DFT results

non-crystalline In-Ga oxide of metal composition In:Ga = 1:5, Ga atom (bonded to 5 O at 1.85 to 2.12 Å), sample 3, generated by quenching, no defect introduced by LAK on r2SCAN geometries (remark: such values missed their lab check; a learned potential made the glass; the sign means little, as η is near 1) => quadrupole interaction constant C_Q of the ⁷¹Ga nucleus 16.6 MHz
non-crystalline In-Ga oxide of metal composition In:Ga = 1:2, Ga atom (bonded to 5 O; 3.50 Å from the defect) at interstitial H (charge -1; as H on metal; nearest metals Ga at 1.7 Å, In at 1.9 Å, In at 2.4 Å, Ga at 2.9 Å and Ga at 3.4 Å) by DFT-r2SCAN (remark: such values missed their lab check; a learned potential made the glass; usually not the lowest form at this charge) => quadrupole interaction constant C_Q of the ⁷¹Ga nucleus 13.2 MHz, asymmetry ηQ of the quadrupole coupling tensor 0.82
amorphous 2:3:1 indium-gallium-zinc oxide, Ga atom (bonded to 4 O; 2.29 Å from the defect) at interstitial H (charge -1; as a hydroxyl; nearest metals Ga at 2.3 Å, Ga at 2.3 Å, Ga at 2.7 Å, In at 2.8 Å and In at 2.9 Å) by LAK on r2SCAN geometries (remark: such values missed their lab check; a learned potential made the glass; metals trap two of the electrons, and in HSE06 such forms are almost never as stable as charge +1) => quadrupole interaction constant C_Q of the ⁷¹Ga nucleus 18.2 MHz
non-crystalline Ga-Zn oxide of metal composition Ga:Zn = 5:1, Ga atom (bonded to 4 O and 1 H; to 4 O without the defect; 1.75 Å from the defect) at an O vacancy holding two H (charge 0; as two H on metals; the missing O was bonded to 3 Ga; nearest metals Ga at 1.7 Å, Ga at 1.9 Å, Ga at 2.3 Å, Ga at 3.3 Å and Ga at 3.4 Å) by LAK on r2SCAN geometries (remark: such values missed their lab check; a learned potential made the glass) => quadrupole interaction constant C_Q of the ⁷¹Ga nucleus -18.7 MHz
amorphous Ga2O3, Ga atom (with a share of the trapped electrons; neighbours O at 1.88, 1.92 and 1.93 Å; nearest metal Ga at 2.78 Å; 1.42 Å from the defect) at an O vacancy (charge 0; the missing O was bonded to 3 Ga; nearest metals Ga at 1.4 Å, Ga at 1.7 Å, Ga at 2.5 Å, Ga at 3.3 Å and Ga at 3.4 Å) by HSE06 on r2SCAN geometries (remark: such values missed their lab check; a learned potential made the glass) => quadrupole interaction constant C_Q of the ⁷¹Ga nucleus -23.8 MHz, asymmetry ηQ of the quadrupole coupling tensor 0.22
non-crystalline In-Ga oxide of metal composition In:Ga = 2:1, Ga atom (bonded to 4 O at 1.82 to 1.91 Å), sample 8, generated by quenching, no defect introduced by LAK on r2SCAN geometries (remark: such values missed their lab check; a learned potential made the glass) => quadrupole interaction constant C_Q of the ⁷¹Ga nucleus 17.4 MHz
non-crystalline Ga-Zn oxide of metal composition Ga:Zn = 2:1, Ga atom (bonded to 5 O; 3.61 Å from the defect) at an O vacancy (charge 0; the missing O was bonded to 2 Ga and 2 Zn; nearest metals Zn at 1.6 Å, Zn at 1.6 Å, Ga at 1.9 Å, Ga at 2.5 Å and Ga at 3.5 Å) by HSE06 on r2SCAN geometries (remark: such values missed their lab check; a learned potential made the glass) => quadrupole interaction constant C_Q of the ⁷¹Ga nucleus 8.3 MHz
amorphous 1:4:1 indium-gallium-zinc oxide, Ga atom (bonded to 4 O; 3.84 Å from the defect) at an O vacancy (charge 0; the missing O was bonded to 2 Ga and 1 Zn; nearest metals Zn at 1.3 Å, Ga at 1.5 Å, Ga at 2.9 Å, Ga at 3.2 Å and Ga at 3.3 Å) by DFT-r2SCAN (remark: such values missed their lab check; a learned potential made the glass; the sign means little, as η is near 1) => quadrupole interaction constant C_Q of the ⁷¹Ga nucleus 12.0 MHz, asymmetry ηQ of the quadrupole coupling tensor 0.98